Simulation summary

## amorphous In-Ga mixed oxide with a molar In-to-Ga ratio of 1:5, O atom (bonded to 1 In and 2 Ga at 1.86 to 2.07 Å), undefected host, quenched structure no. 8
r2SCAN results
remark: such values missed their lab check; a learned potential made the glass
quadrupole coupling C_Q of ¹⁷O: 5.03 MHz
field-gradient asymmetry η: 0.37

## amorphous In-Zn mixed oxide with a molar In-to-Zn ratio of 1:3, O atom (bonded to 5 Zn; to 4 Zn without the defect; 2.53 Å from the defect) at an O vacancy with one H 2.2 Å away (charge -1; as H on metal; the missing O was bonded to 1 In and 3 Zn; the metals nearest to the vacant site are Zn at 1.6 Å, In at 1.9 Å, Zn at 2.1 Å, Zn at 2.2 Å and Zn at 3.2 Å)
r2SCAN results
remark: such values missed their lab check; a learned potential made the glass; the structure isn't a minimum in HSE06; it may ionize in a larger cell; metals trap two of the electrons, and in HSE06 such forms are almost never as stable as charge +1
quadrupole coupling C_Q of ¹⁷O: 1.56 MHz
field-gradient asymmetry η: 0.61

## interstitial Na in amorphous W64B20N16, geometry-optimized from the largest cavities, site average
RPBE on r2SCAN geometries results
remark: not checked against measurements; a learned potential made the glass
solution energy (against bulk Na): 2.79 eV

## Zn_n cluster (n = 4) adsorbed on a 1T-phase SnS2 monolayer, lowest total energy among the structures sampled, no cluster-surface reaction
PBEsol results
remark: the same calculation in r2SCAN+rVV10 missed its lab check; the flat form isn't level
energy per atom relative to the bulk metal: 0.66 eV
binding energy per atom against free atoms (positive if bound): 0.92 eV
energy to split into adsorbed clusters of 2 and 2 atoms: 0.49 eV

## Sb-site-doped GaSb (F-43m) with 5.5×10²⁰ Se atoms per cm³ (3.12% of that sublattice), non-SOC calculation, ordered array of charge-neutral dopants, undoped r2SCAN+rVV10 cell parameters
r2SCAN results
remark: not checked against measurements
Fermi level above the conduction band edge (undoped host with as many electrons in rigid bands): 0.544 eV
density of states at the Fermi level (undoped host with as many electrons in rigid bands): 3e+21 per eV per cm³

## the first transition state in the aqueous cleavage of the Si-O bond of Si(OH)2-O in the ring Si(OH)2O(SiH2O) (a cluster model of strained SiO2) by water (helped by NH3), 3 further explicit waters, etchant at 1 mol/L, associative path; at this point: Si-O forms and H transfer
B3LYP-D4/C-PCM results
Si-O distance (bond to the leaving group): 1.699 Å
magnitude of the imaginary frequency: 88 cm-1
Si-O distance (forming bond): 2.453 Å
angle between the forming bond and the bond to the leaving group: 79 degrees

## H adatom on Si-terminated IrSi(011) (b < a < c setting) with 4.4 PF3 nm⁻² preadsorbed, A = 1.57 nm²
rev-vdW-DF2 results
net Bader charge on the adsorbate: -0.12 e
work function change on adsorption: 0.00 eV
highest harmonic wavenumber of the adsorbate: 1368 cm-1

## interface-adjacent In vacancy in the Al2O3/In0.5Ga0.5As(001) heterostructure with a cation-terminated In0.5Ga0.5As surface, 3.3 Å into the In0.5Ga0.5As from interface 2, the lower cation-terminated (001) face of In0.5Ga0.5As against Al2O3, at a site bonded to 4 As
TASK results
remark: one site in one model; shallow levels aren't counted; the defect moves or rebonds away from this site; includes a wider rearrangement of the stack
stable charge with the Fermi level at the VBM of In0.5Ga0.5As: 3 e
stable charge with the Fermi level at the CBM of In0.5Ga0.5As: -1 e

## a-Si4O5N2, reaction Si-N + H2 → Si-H + H-N of one molecule with one Si-N bond, one site chosen for a low TS energy: bond length 1.8 Å, Si under attack bound to 3 N and 1 O, departing N bound to 3 Si at 88° and 129° from the bond
PBE0-D3(BJ) on r2SCAN+rVV10 geometries results
remark: the same calculation in r2SCAN+rVV10 missed its lab check on reaction energies; a learned potential made the glass
reaction energy (from the free gas and the empty glass, negative if favourable): -0.24 eV

## zinc blende boron nitride, (Mg_B + C_N) complex, ground-state configuration in each charge state
HSE06 results
remark: not checked against measurements
lowest principal value of the elastic dipole (positive if it expands the crystal) (charge -1, Fermi level at the valence band top): 24.2 eV
middle principal value of the elastic dipole (positive if it expands the crystal) (charge -1, Fermi level at the valence band top): 32.0 eV
highest principal value of the elastic dipole (positive if it expands the crystal) (charge -1, Fermi level at the valence band top): 32.0 eV

## 4H-silicon carbide, (F_i + Mg_Si) complex, Si(h) site, total magnetization 0 μ_B (q = -1) and 1 μ_B (q = -2), metastable structure at q = -1
r2SCAN results
remark: a lower electronic state was found; one charge is never the lowest (negative U); one vibration describes it poorly; such values missed their lab check
Huang Rhys factor (charge -1, from the geometry of charge -2): 25
effective phonon energy (charge -1, along the -1/-2 configuration coordinate): 41 meV
effective phonon energy (charge -2, along the -1/-2 configuration coordinate): 48 meV

## uncovered (111) face of platinum, band of the antisymmetric Pt-O stretch of O bonded to three Pt (2 modes per cell) at the reacting site after the step RuO4 → RuO3* + O*, simulation cell of 1.1 nm²
r2SCAN+rVV10 results
remark: such values missed their lab check in r2SCAN+rVV10; the product may have lower forms
harmonic wavenumber of the band's lowest mode: 402 cm-1
harmonic wavenumber of the band's highest mode: 413 cm-1

## GaN(10-10) fully covered with Ga-NH2 and N-H groups (one NH2 per top Ga, one H per top N), C atom (in CO; bonded to O, and to N and Ga of the surface) of reacted CO (turned into CH2NO (with NH2 from the slab, on Ga)), adsorbed at a surface density of 1.01 × 10¹⁴ per cm²
r2SCAN ΔSCF on r2SCAN+rVV10 geometries results
remark: its lab check passed, but had no case like this; other products may be lower; less sure, as electrons probably drifted into a level that the hole pulls down
core-level C 1s binding energy (from the vacuum level of the adsorbate-free surface, calibrated to one measured line): 291.02 eV

## amorphous indium gallium zinc oxide with an atomic ratio of In:Ga:Zn = 5:1:6, Zn atom (bonded to 4 O; 2.41 Å from the defect) at interstitial H (charge -1; as a hydroxyl; nearest metals Zn at 2.4 Å, In at 2.4 Å, Zn at 2.4 Å, In at 2.5 Å and Zn at 2.9 Å)
LAK on r2SCAN geometries results
remark: such values missed their lab check; a learned potential made the glass; the structure isn't a minimum in HSE06; it may ionize in a larger cell; metals trap two of the electrons, and in HSE06 such forms are almost never as stable as charge +1
quadrupole coupling C_Q of ⁶⁷Zn: -19.3 MHz

## HZO (Pc), (H_i + Ta_Hf) complex, net magnetization 0 μB (q = -2), 1 μB (q = -3)
HISS results
remark: this method missed its lab check
transition level above valence band (-2/-3): 5.82 eV
transition level below conduction band (-2/-3): 0.67 eV

## zinc-blende ZnS(110), with one H2S for each top Zn, a third of them split into SH and H, reaction S-H* + ZnEt2 → S-ZnEt* + C2H6 (first ligand exchange), 1.22 nm² cell
ωB97M-V//r2SCAN+rVV10 results
remark: r2SCAN+rVV10 missed its lab check on barriers; the reference surface relaxed to a lower form
activation barrier (from the adsorbed state): 0.48 eV
transition-state energy (relative to the separated reactants): -0.34 eV
reverse barrier (from the adsorbed products): 2.25 eV
overall barrier (largest rise from any state to a later one, desorption included): 0.48 eV

## aluminum arsenide, point defect Cu_Al, ground-state configuration in each charge state
HSE06 results
remark: the spin is unsure; not checked against measurements
change in formation energy at a hydrostatic volume change of -1.5% (charge 0): -23 meV
change in formation energy at a hydrostatic volume change of +1.5% (charge 0): 20 meV
change in formation energy at -2% biaxial strain in the (001) plane in the most favourable orientation (charge 0): -184 meV
change in formation energy at +2% biaxial strain in the (001) plane in the most favourable orientation (charge 0): -45 meV
change in formation energy at -1% strain under uniaxial stress along [110] in the most favourable orientation (charge 0): -28 meV
change in formation energy at +1% strain under uniaxial stress along [110] in the most favourable orientation (charge 0): -41 meV

## wurtzite ZnO (P63mc), Mo on Zn's site, charge +2, spin 1, about C3v symmetry, nucleus: Mo with 5 O at 1.91 to 2.19 Å, part of the defect and with the most spin
PBEsol on HSE06 geometries results
remark: not checked against measurements
quadrupole coupling eQVzz/h of ⁹⁵Mo: 6.04 MHz

## α-AlF3(01-12) at its sixfold site, reaction Al(CH3)2* + F* + Al(CH3)3(g) → Al(CH3)3* + AlF(CH3)2(g) at a top Al atom (originally bonded to 6 F), 1.92 nm² cell
RPBE//r2SCAN+rVV10 results
remark: not checked against measurements
reaction energy of the ligand's uptake: 0.61 eV

## gaseous NbCl5(py), name: pentachloro(pyridine)niobium
ωB97M-V without VV10//ωB97X-D3(BJ) results
remark: not checked against measurements
mean static electronic polarizability: 27.6 Å³

## beryllium selenide (F-43m), under [100] uniaxial tensile stress
r2SCAN results
remark: past the first instability in r2SCAN
strain energy (at 45% tensile strain): 992.2 meV/atom
strain energy (at 47.5% tensile strain): 1083.9 meV/atom
strain energy (at 50% tensile strain): 1176.4 meV/atom
strain energy (at 52.5% tensile strain): 1269.3 meV/atom
strain energy (at 55% tensile strain): 1362.0 meV/atom
strain energy (at 57.5% tensile strain): 1453.9 meV/atom

## nickel monoaluminide (Pm-3m), vacancy-mediated migration of vanadium, occupying the Al lattice site, associated with a missing Al atom
RPBE on r2SCAN geometries results
remark: the same calculation in r2SCAN missed its lab check
activation energy of diffusion at a fixed vacancy concentration: 1.90 eV

## InGaZnO4:La (R3m, 11.1% substitution on the Zn site, [La] = 1.4×10²¹ cm⁻³), gallium and zinc occupying different crystal layers, neutral dopant superlattice, r2SCAN cell parameters of the undoped host, SOC excluded
TASK on r2SCAN geometries results
remark: not checked against measurements
band velocity relative to the undoped band's (corrected for the array's band folding, at the Fermi surface): 0.99
spectral weight kept by the unfolded band (at the Fermi surface): 95 %
share of the band on La (at the Fermi surface): 1.1 %
share of the band on the replaced atom before doping (at the Fermi surface): 0.8 %

## amorphous In-Zn mixed oxide with a molar In-to-Zn ratio of 5:1, In atom (bonded to 5 O and 1 H; to 6 O without the defect; 1.89 Å from the defect) at interstitial H (charge -1; as H on metal; nearest metals In at 1.8 Å, In at 1.9 Å, In at 3.0 Å, In at 3.5 Å and Zn at 3.6 Å)
LAK on r2SCAN geometries results
remark: such values missed their lab check, which had only other elements; a learned potential made the glass; usually not the lowest form at this charge; the sign means little, as η is near 1
quadrupole coupling C_Q of ¹¹⁵In: -198 MHz

## gas-phase protolysis Hf(N(CH3)2)3Cp + N2H4 → Hf(N(CH3)2)3(NH2NH) + CpH
r2SCAN-D4//ωB97X-D3(BJ) results
remark: the same calculation in ωB97M-V missed its lab check on activation energies
activation enthalpy at 298 K (from separated reactants, singlet path): 56.6 kJ/mol

## a 3-atom Ni cluster on bare RuO2(110), lowest form found, unreacted with the surface
RPBE results
remark: the same calculation in r2SCAN+rVV10 missed its lab check; rests on an intact structure that is metastable against reacting with the surface; the slab's magnetism may be an artefact
binding energy per atom against isolated adatoms (positive if bound): 0.40 eV
energy to detach one atom as an isolated adatom: 0.81 eV
energy per atom relative to the bulk metal: 1.10 eV
binding energy per atom against free atoms (positive if bound): 3.03 eV

## intermediate in the aqueous cleavage of the Ge-Ge bond of Ge(GeH3)2(OH)-GeH3 (a cluster model of germanium) by HF2⁻ with NH4⁺, 3 further explicit waters, etchant at 1 mol/L, its parts already together, direct path with no adduct; at this point: with the bond broken and a new group on the center
ωB97M-V/SMD//B3LYP-D4 results
intrinsic atomic orbital charge on the central Ge: 0.92 e
intrinsic atomic orbital charge on the leaving Ge: -0.40 e
Ge-F Wiberg bond order (new bond): 0.51

## subsurface interstitial F under the Ni/Si-terminated NiSi(010) surface, axes b < a < c, the most weakly bound atom of an adsorbed layer of 5.2 F atoms/nm² (3 per cell), with the others left on the surface, most stable site 2.15 to 4.3 Å deep
rev-vdW-DF2 results
remark: this method missed its lab check on pure metals
energy relative to F on the surface: 4.13 eV

## monoclinic zirconia (P21/c), (Si_Zr + Ge_Zr) complex, q = -2, point group C1
r2SCAN results
remark: the structure may be metastable in r2SCAN
mean distance from Si to 4 O neighbours (for the defect's Si): 1.648 Å
net spin moment: 0 μB

## H interstitial in amorphous In-Hf-Zn-O (In:Hf:Zn = 3:1:2), E_F − E_CBM = 0, Δμ = 0 with respect to ½H2
DD-PBE0 results
remark: a learned potential made the glass; the activation energy is too high, to judge by measurements on In-Ga-Zn oxides
standard deviation over samples of the lowest formation energy plus long-range migration barrier (charge +1): 0.08 eV

## MgZn3Se4 (P-43m), interstitial Cr, an ordered alloy
r2SCAN with HSE06 band edges results
remark: a lower state may be missing
zero phonon line (electron capture at charge +2): 1.85 eV
relaxation energy (electron capture at charge +2): 0.56 eV
emission width at 300 K (electron capture at charge +2): 0.41 eV

## p(2×2) asymmetric-dimer phase of clean Si0.5Ge0.5(100), C atom (in C4H10AlO; bonded to 3 H and C; one of 2 alike) of reacted AlMe2(OiPr) (split into C4H10AlO (on Ge and Si) and CH3 (on Si)), adsorbed at a surface density of 0.82 × 10¹⁴ per cm²
r2SCAN on r2SCAN+rVV10 geometries results
remark: one random arrangement of the alloy; other products may be lower
Bader charge of C (ground state): -0.01 e
Bader charge of C (with the core hole, counting its charge): -1.13 e
adsorbate's gain of Bader electrons with the core hole (which overstates the charge transfer): 0.18
range of the initial-state C 1s shifts over the like atoms (highest less lowest): 0.31 eV